Crystal; Case; Method; Remark; Result
methylated amorphous SiO2 (a model of SiOCH), with 2.8 Si-CH3 and 1.4 OH per nm²; "reaction O-H* + Mn(iPr-amd)2 → O-Mn(iPr-amd)* + HiPr-amd (Mn(iPr-amd)2 = bis(N,N'-diisopropylacetamidinato)manganese) at a full inhibitor layer of (dimethylamino)trimethylsilane (bound by SiMe3(NMe2) + H* → SiC3H9* + C2H7N; 0.7 per nm²), 1.45 nm² cell"; r2SCAN+rVV10; "not checked against measurements; from a constrained structure, not a true saddle; one patch of a glass that a learned potential made; the slab may have a lower form"; "E_TS − E(separated reactants) -0.70 eV; ΔE‡ (from the adsorbed state) 0.28 eV"
bare (100) face of copper; "reaction Ru(tmm)(CO)3 → Ru(tmm)(CO)2* + CO* (Ru(tmm)(CO)3 = tricarbonyl(trimethylenemethane)ruthenium) at a full inhibitor layer of aniline (bound by aniline → C6H6N* + ½ H2; 3.9 per nm²), less one molecule per cell,, cell footprint 1.01 nm²"; r2SCAN+rVV10; "not checked against measurements; the inhibitors move aside, over an unknown barrier; the top may be a constrained point on the way into the layer"; "E_TS − E(separated reactants) -0.24 eV; shift of the transition-state energy by the inhibitor, inhibited less uninhibited surface, each at its best site 1.00 eV"
bare (10-10) face of ruthenium; "reaction Hf(NMe2)4 → C8H23HfN4* + H* (by C-H scission; Hf(NMe2)4 = tetrakis(dimethylamido)hafnium) at a full inhibitor layer of (dimethylamino)trimethylsilane (bound by SiMe3(NMe2) → SiC5H14N* + ½ H2; 2.2 per nm²), cell footprint 0.92 nm²"; optB88-vdW//r2SCAN+rVV10; "not checked against measurements; its electronic state is in doubt; r2SCAN+rVV10's magnetism here may be an artefact"; "E_TS − E(separated reactants) -0.42 eV; shift of the transition-state energy by the inhibitor, inhibited less uninhibited surface, each at its best site 3.39 eV; ΔE_r for forming the adsorbed products from the non-interacting reactants -0.72 eV"
bare (110) face of tungsten; "reaction HfCp(NMe2)3 → C11H22HfN3* + H* (by C-H scission; HfCp(NMe2)3 = (cyclopentadienyl)tris(dimethylamido)hafnium) at a full inhibitor layer of benzenethiol (bound by PhSH → C6H5S* + ½ H2; 2.0 per nm²), less one molecule per cell,, cell footprint 1.48 nm²"; optB88-vdW//r2SCAN+rVV10; not checked against measurements; "E_TS − E(separated reactants) -1.47 eV; ΔE‡ (from the adsorbed state) 0.46 eV; shift of the transition-state energy by the inhibitor, inhibited less uninhibited surface, each at its best site 1.05 eV; ΔE_r for forming the adsorbed products from the non-interacting reactants -2.60 eV"
amorphous HfO2 with 6.7×10¹⁴ OH/cm²; "reaction [C2H5O]* + Hf(MeCp)2Me(OMe) → Me* + [C2H5O]Hf(MeCp)2(OMe) (Hf(MeCp)2Me(OMe) = methoxo(methyl)bis(methylcyclopentadienyl)hafnium) at a full inhibitor layer of ethanol (bound by EtOH + OH* → C2H5O* + H2O; 5.9 per nm²), less one molecule per cell,, cell footprint 1.19 nm²"; optB88-vdW//r2SCAN+rVV10; "not checked against measurements; from a constrained structure, not a true saddle; one patch of a glass that a learned potential made"; "E_TS − E(separated reactants) 1.68 eV; ΔE‡ (from the adsorbed state) 2.92 eV"
clean TiN (100) facet; "reaction Ru(acac)2(CO)2 → C12H13O6Ru* + H* (by C-H scission, with the H going to the surface's N; Ru(acac)2(CO)2 = bis(acetylacetonato)dicarbonylruthenium) at a full inhibitor layer of aniline (bound by aniline → C6H6N* + ½ H2; 4.5 per nm²), less one molecule per cell,, cell footprint 1.78 nm²"; r2SCAN+rVV10; "not checked against measurements; an unconfirmed saddle"; "E_TS − E(separated reactants) 1.16 eV; ΔE‡ (from the adsorbed state) 2.01 eV; shift of the transition-state energy by the inhibitor, inhibited less uninhibited surface, each at its best site 3.40 eV"
bare (110) face of molybdenum; reaction Ru(cymene)(chd) → Ru(chd)* + cymene* (Ru(cymene)(chd) = (1,3-cyclohexadiene)(p-cymene)ruthenium), cell footprint 1.12 nm²; r2SCAN+rVV10; "this method missed its lab check on barriers; a higher saddle may lie on the way; crowded by its periodic images"; E_TS − E(separated reactants) -2.70 eV